First-principles data

amorphous phase of In-Ga-Zn-O with 2:1:3 cation stoichiometry, Zn atom (bonded to 4 O; 3.64 Å from the defect) at an O vacancy (charge +2; the missing O was bonded to 2 In and 1 Zn; nearest metals Zn at 2.3 Å, In at 2.3 Å, In at 2.8 Å, In at 3.1 Å and In at 3.2 Å) / LAK on r²SCAN geometries (remark: such values missed their lab check; a learned potential made the glass; the sign means little, as η is near 1) / ⁶⁷Zn quadrupole coupling C_Q (eQV_zz/h) -12.0 MHz
amorphous InZnO_x (In/Zn = 1/5), Zn atom (bonded to 3 O and 1 H; to 4 O without the defect; 1.76 Å from the defect) at an O vacancy holding two H (charge +2; as one H on metal and a hydroxyl; the missing O was bonded to 2 In and 2 Zn; nearest metals Zn at 1.9 Å, Zn at 1.9 Å, In at 2.6 Å, In at 2.9 Å and Zn at 3.3 Å) / HSE06 on r²SCAN geometries (remark: such values missed their lab check; a learned potential made the glass) / ⁶⁷Zn quadrupole coupling C_Q (eQV_zz/h) 22.3 MHz
amorphous In-Ga-Zn oxide (In:Ga:Zn = 1:3:6), Zn atom (bonded to 4 O; 2.88 Å from the defect) at interstitial H (charge -1; as H on metal; nearest metals Zn at 1.7 Å, Ga at 1.9 Å, Zn at 2.1 Å, Ga at 2.4 Å and Zn at 2.9 Å) / DFT (r2SCAN) (remark: such values missed their lab check; a learned potential made the glass; usually not the lowest form at this charge) / ⁶⁷Zn quadrupole coupling C_Q (eQV_zz/h) -16.2 MHz / asymmetry parameter η of the electric field gradient tensor 0.62
amorphous Ga-Zn oxide (Ga:Zn = 1:2), Zn atom (neighbours O at 1.82, 1.84 and 1.97 Å; nearest metal Zn at 2.75 Å; 2.13 Å from the defect) at an O vacancy (charge +2; the missing O was bonded to 2 Ga and 2 Zn; nearest metals Zn at 2.1 Å, Ga at 2.5 Å, Ga at 2.6 Å, Ga at 2.6 Å and Zn at 2.7 Å) / HSE06 on r²SCAN geometries (remark: such values missed their lab check; a learned potential made the glass) / ⁶⁷Zn quadrupole coupling C_Q (eQV_zz/h) 53.6 MHz / asymmetry parameter η of the electric field gradient tensor 0.63
amorphous Ga-Zn oxide (Ga:Zn = 1:5), Zn atom (bonded to 3 O at 1.92 to 1.93 Å), defect-free, quenched sample 5 / r²SCAN with semicore states (remark: such values missed their lab check; a learned potential made the glass) / ⁶⁷Zn quadrupole coupling C_Q (eQV_zz/h) 47.2 MHz
amorphous In-Ga-Zn oxide (In:Ga:Zn = 5:1:6), Zn atom (bonded to 4 O; 2.75 Å from the defect) at an O vacancy holding two H (charge +2; as one H on metal and a hydroxyl; the missing O was bonded to 2 In and 1 Ga; nearest metals Ga at 1.8 Å, In at 2.3 Å, In at 2.4 Å, Zn at 3.4 Å and Zn at 3.7 Å) / DFT (r2SCAN) (remark: such values missed their lab check; a learned potential made the glass; the sign means little, as η is near 1) / ⁶⁷Zn quadrupole coupling C_Q (eQV_zz/h) 18.1 MHz / asymmetry parameter η of the electric field gradient tensor 0.91
amorphous phase of In-Ga-Zn-O with 1:1:2 cation stoichiometry, Zn atom (bonded to 5 O; 3.30 Å from the defect) at an O vacancy (charge 0; the missing O was bonded to 2 Ga and 1 Zn; nearest metals Zn at 1.5 Å, Ga at 1.8 Å, Ga at 2.1 Å, Zn at 3.1 Å and Zn at 3.3 Å) / HSE06 on r²SCAN geometries (remark: such values missed their lab check; a learned potential made the glass; includes a lasting rearrangement of the glass) / ⁶⁷Zn quadrupole coupling C_Q (eQV_zz/h) 27.5 MHz
amorphous InZnO_x (In/Zn = 1/3), Zn atom (bonded to 4 O; 2.49 Å from the defect) at interstitial H (charge +1; as a hydroxyl; nearest metals Zn at 2.4 Å, Zn at 2.4 Å, Zn at 2.5 Å, Zn at 2.5 Å and In at 3.0 Å) / DFT (r2SCAN) (remark: such values missed their lab check; a learned potential made the glass; includes a lasting rearrangement of the glass) / ⁶⁷Zn quadrupole coupling C_Q (eQV_zz/h) -17.9 MHz / asymmetry parameter η of the electric field gradient tensor 0.77
amorphous phase of In-Ga-Zn-O with 3:2:1 cation stoichiometry, Zn atom (bonded to 5 O; 3.95 Å from the defect) at an O vacancy with one H 6.8 Å away (charge +1; as H on metal; the missing O was bonded to 2 In, 1 Ga and 1 Zn; the metals nearest to the vacant site are Zn at 1.9 Å, In at 1.9 Å, Ga at 2.3 Å, In at 2.5 Å and In at 3.4 Å) / LAK on r²SCAN geometries (remark: such values missed their lab check; a learned potential made the glass; includes a lasting rearrangement of the glass) / ⁶⁷Zn quadrupole coupling C_Q (eQV_zz/h) -25.0 MHz
amorphous InGaZnO₄ generated with a cooling rate of 3 K/ps, Zn atom (bonded to 4 O at 1.89 to 2.01 Å), pristine structure from quench run 6 / r²SCAN with semicore states (remark: such values missed their lab check; a learned potential made the glass; the sign means little, as η is near 1) / ⁶⁷Zn quadrupole coupling C_Q (eQV_zz/h) 17.5 MHz
amorphous GaZnO_x (Ga/Zn = 2/1), Zn atom (bonded to 4 O; 3.25 Å from the defect) at an O vacancy (charge 0; the missing O was bonded to 3 Ga; nearest metals Ga at 1.4 Å, Ga at 1.9 Å, Ga at 2.7 Å, Zn at 3.2 Å and Ga at 3.5 Å) / LAK on r²SCAN geometries (remark: such values missed their lab check; a learned potential made the glass) / ⁶⁷Zn quadrupole coupling C_Q (eQV_zz/h) 13.1 MHz
amorphous InZnO_x (In/Zn = 2/1), Zn atom (bonded to 5 O; to 4 O without the defect; 3.82 Å from the defect) at interstitial H (charge +1; as a hydroxyl; nearest metals Zn at 2.4 Å, Zn at 2.5 Å, Zn at 2.5 Å, In at 2.8 Å and Zn at 2.9 Å) / HSE06 on r²SCAN geometries (remark: such values missed their lab check; a learned potential made the glass) / ⁶⁷Zn quadrupole coupling C_Q (eQV_zz/h) 21.0 MHz
amorphous InZnO_x (In/Zn = 1/2), Zn atom (bonded to 4 O; 2.73 Å from the defect) at an O vacancy (charge 0; the missing O was bonded to 1 In and 3 Zn; nearest metals Zn at 1.7 Å, Zn at 1.8 Å, In at 2.2 Å, Zn at 2.7 Å and In at 3.0 Å) / DFT (r2SCAN) (remark: such values missed their lab check; a learned potential made the glass; it may ionize in a larger cell; includes a lasting rearrangement of the glass) / ⁶⁷Zn quadrupole coupling C_Q (eQV_zz/h) 20.5 MHz / asymmetry parameter η of the electric field gradient tensor 0.18
amorphous phase of In-Ga-Zn-O with 2:1:2 cation stoichiometry, Zn atom (bonded to 4 O; 3.58 Å from the defect) at an O vacancy (charge 0; the missing O was bonded to 2 In and 1 Ga; nearest metals In at 1.5 Å, In at 2.0 Å, Ga at 2.1 Å, Ga at 3.2 Å and Zn at 3.4 Å) / HSE06 on r²SCAN geometries (remark: such values missed their lab check; a learned potential made the glass) / ⁶⁷Zn quadrupole coupling C_Q (eQV_zz/h) -22.2 MHz
amorphous InZnO_x (In/Zn = 1/1), Zn atom (bonded to 6 O at 2.05 to 2.25 Å), pristine structure from quench run 6 / r²SCAN with semicore states (remark: such values missed their lab check; a learned potential made the glass) / ⁶⁷Zn quadrupole coupling C_Q (eQV_zz/h) -7.7 MHz
amorphous phase of In-Ga-Zn-O with 1:2:1 cation stoichiometry, Zn atom (with a share of the trapped electrons; neighbours O at 1.94, 2.09 and 2.33 Å; nearest metal Ga at 2.49 Å; 1.63 Å from the defect) at an O vacancy (charge 0; the missing O was bonded to 2 Ga and 1 Zn; nearest metals Zn at 1.6 Å, Ga at 1.7 Å, Ga at 2.3 Å, Ga at 2.8 Å and Zn at 3.7 Å) / HSE06 on r²SCAN geometries (remark: such values missed their lab check; a learned potential made the glass; the sign means little, as η is near 1) / ⁶⁷Zn quadrupole coupling C_Q (eQV_zz/h) -29.7 MHz / asymmetry parameter η of the electric field gradient tensor 0.89
amorphous phase of In-Ga-Zn-O with 5:1:3 cation stoichiometry, Zn atom (neighbours O at 1.94, 1.94 and 1.98 Å; H at 1.62 Å; nearest metal Zn at 2.85 Å; 1.62 Å from the defect) at an O vacancy holding one H (charge -1; as H on metal; the missing O was bonded to 2 In and 2 Zn; nearest metals In at 1.7 Å, In at 2.0 Å, Zn at 2.3 Å, Zn at 2.9 Å and Ga at 3.6 Å) / LAK on r²SCAN geometries (remark: such values missed their lab check; a learned potential made the glass; it may ionize in a larger cell; metals trap two of the electrons, and in HSE06 such forms are almost never as stable as charge +1) / ⁶⁷Zn quadrupole coupling C_Q (eQV_zz/h) 21.1 MHz / asymmetry parameter η of the electric field gradient tensor 0.79
amorphous phase of In-Ga-Zn-O with 1:1:4 cation stoichiometry, Zn atom (bonded to 4 O at 1.99 to 2.06 Å), pristine structure from quench run 6 / LAK on r²SCAN geometries (remark: such values missed their lab check; a learned potential made the glass) / ⁶⁷Zn quadrupole coupling C_Q (eQV_zz/h) -15.2 MHz
amorphous In-Ga-Zn oxide (In:Ga:Zn = 4:1:1), Zn atom (bonded to 5 O; 2.45 Å from the defect) at interstitial H (charge -1; as a hydroxyl; nearest metals Zn at 2.5 Å, In at 2.5 Å, In at 2.7 Å, In at 2.8 Å and In at 3.0 Å) / HSE06 on r²SCAN geometries (remark: such values missed their lab check; a learned potential made the glass; metals trap two of the electrons, and in HSE06 such forms are almost never as stable as charge +1; includes a lasting rearrangement of the glass) / ⁶⁷Zn quadrupole coupling C_Q (eQV_zz/h) 18.2 MHz
amorphous phase of In-Ga-Zn-O with 1:4:1 cation stoichiometry, Zn atom (bonded to 4 O at 1.97 to 2.11 Å), pristine structure from quench run 8 / r²SCAN with semicore states (remark: such values missed their lab check; a learned potential made the glass) / ⁶⁷Zn quadrupole coupling C_Q (eQV_zz/h) -23.0 MHz